{"formula": "AgBr", "sg": "#63", "case": "on the lattice of InBr", "xc": "GLLB-SC", "remark": "doubtful", "reciprocal of the direction-averaged inverse hole effective mass [m0]": 1.559, "experimental value": "unstrained AgBr (Fm-3m): hole mass 0.79 m_e (single crystal, polaron mass; one of two values from band anisotropy, cyclotron resonance)"}